Calculated properties

When the reaction cyclo[CH(O)CH2CH2CHCHCH]* → cyclo[CH(O)CH2CHCHCHCH]* + H* on Rh(111) is calculated with optB88-vdW//rev-vdW-DF2 (remark: the same calculation in rev-vdW-DF2 missed its lab check), the transition-state energy relative to the adsorbed reactant is 0.60 eV.
We ran r²SCAN with HSE06 band edges on a Si atom occupying a Se lattice site (SiSe) in ZnSe (remark: may be too deep; a charge may not be stable; the host's gap may be too narrow) and found that its (2+/+) thermodynamic transition level above the valence band edge is 0.34 eV, its (2+/+) thermodynamic transition level below the conduction band edge is 2.08 eV, its (+/0) thermodynamic transition level above the valence band edge is 0.49 eV and its (+/0) thermodynamic transition level below the conduction band edge is 1.93 eV.
When N on S's site next to a vacancy of S in 2H-WS2 (P63/mmc) (2H polytype, at the measured lattice, charge +1, atom: S with 3 W at 2.37 to 2.42 Å, 3.3 Å from the defect) is calculated with HSE06 ΔSCF on r²SCAN geometries (remark: such values missed their lab check, which had only other elements), the binding-energy shift of the S 2p photoemission peak from its position in the defect-free material is 0.57 eV.
We ran r2SCAN meta-GGA on a Zn atom (bonded to 4 O; 2.63 Å from the defect) at interstitial H (charge -1; as a hydroxyl; nearest metals Ga at 2.4 Å, Zn at 2.5 Å, Zn at 2.5 Å, Zn at 2.6 Å and Zn at 3.0 Å) in amorphous GaZnO_x (Ga/Zn = 1/5) (remark: not checked against measurements; a learned potential made the glass; it may ionize in a larger cell; metals trap two of the electrons, and in HSE06 such forms are almost never as stable as charge +1; includes a lasting rearrangement of the glass; without the cell's charged background, about 0.2 eV higher per unit of positive charge; with the core hole its sign may differ) and found that its initial-state Zn 1s core-level binding energy shift relative to the Zn average in the defect-free film is -0.55 eV and its initial-state ΔBE(Zn 1s) vs. the same atom without the defect is 0.17 eV.
We ran PBE0-D3(BJ)//ωB97X-D3(BJ) on the gas-phase EI fragmentation YH2(NH2) + e⁻ → [YH(NH2)]⁺ + H + 2e⁻ (remark: not checked against measurements) and found that its thermodynamic threshold energy at 0 K is 8.67 eV.
We ran HSE06 on r²SCAN geometries on an O atom (bonded to 1 In and 2 Ga; 3.85 Å from the defect) at an O vacancy holding one H (charge -1; as H on metal; the missing O was bonded to 1 In and 2 Ga; nearest metals Ga at 1.5 Å, In at 1.6 Å, Ga at 2.3 Å, Ga at 3.3 Å and Zn at 3.6 Å) in amorphous InGaZnO_x (In/Ga/Zn molar ratio 1/4/1) (remark: such values missed their lab check; a learned potential made the glass; metals trap two of the electrons, and in HSE06 such forms are almost never as stable as charge +1) and found that its ¹⁷O QCC (C_Q) is 7.18 MHz.
When polar orthorhombic (Pca21) HfO2 with Nb on 12.5% of the cation sites and N on 6.25% of the anion sites (stress-free, one quasi-random Hf28Nb4O60N4 cell, uniform polarization reversal with the polar and spacer layers swapping roles) is calculated with r²SCAN+rVV10, the mean anion shift relative to the cation sublattice is 0.568 Å and the path-averaged effective charge of an anion is -2.00 e.
When an O atom (bonded to 1 In and 3 Zn; 3.02 Å from the defect) at an O vacancy holding one H (charge -1; as H on metal; the missing O was bonded to 4 In; nearest metals In at 1.7 Å, In at 2.2 Å, In at 2.3 Å, In at 2.6 Å and In at 3.7 Å) in amorphous InGaZnO_x (In/Ga/Zn molar ratio 5/1/6) is calculated with r2SCAN meta-GGA (remark: not checked against measurements; a learned potential made the glass; it may ionize in a larger cell; metals trap two of the electrons, and in HSE06 such forms are almost never as stable as charge +1; without the cell's charged background, about 0.2 eV higher per unit of positive charge; with the core hole its sign may differ), the initial-state O 1s core-level binding energy shift relative to the O average in the defect-free film is 0.28 eV and the initial-state ΔBE(O 1s) vs. the same atom without the defect is -0.14 eV.
When In substituting for Hf near the a-HfO2/a-InGaZn4O7 interface (1.1 Å from interface 1 in a-HfO2, coordinated by 7 O) is calculated with TASK (remark: one site in one model; one charge is only metastable; the glass itself may hold the carrier; the same calculation in HSE06 missed its lab check), the trap energy E_T − E_V for the 0/-1 transition, with respect to the a-InGaZn4O7 valence band is -0.42 eV.
We ran r²SCAN+rVV10 on r²SCAN geometries on an Cu atom inserted into amorphous Y2O3 (charge state +2, E_F at midgap, averaged over the lowest-energy site of each cell) (remark: not checked against measurements; a learned potential made the glass; the glass settled further in some cells) and found that its solution energy with respect to elemental bulk Cu is 1.00 eV and its formation energy with μ_Cu set to the energy of an isolated Cu atom is -3.14 eV.
When the reaction N-H* + Hf(NMe2)4 → N-Hf(NMe2)3* + HNMe2 (Hf(NMe2)4 = tetrakis(dimethylamido)hafnium) at a full inhibitor layer of butyltrihydroxysilane (bound by Si(nBu)(OH)3 + NH2* → SiC4H11O3* + NH3; 3.4 per nm²), less one molecule per cell, on amorphous Si3N4 with 4.3 NH2 and 4.3 NH per nm² (1.16 nm² cell) is calculated with HSE06-D3(BJ)//r²SCAN+rVV10 (remark: not checked against measurements; an unconfirmed saddle; its edge-sharing tetrahedra may be unusually reactive; one patch of a glass that a learned potential made; the reference layer relaxed to a lower form; the slab has a lower form), the apparent activation energy relative to the separated reactants is 0.29 eV, the activation energy from the adsorbed state is 1.57 eV and the transition-state destabilization by the inhibitor (positive if raised), inhibited minus uninhibited surface at their respective best sites is 1.22 eV.
We ran HSE06+rVV10 on r²SCAN+rVV10 geometries on a single K atom on freestanding monolayer h-BN with a single B vacancy whose 3 rim atoms are exchanged for O (remark: not checked against measurements) and found that its ΔE‡ for passage through the sheet, relative to the landing site is 6.41 eV.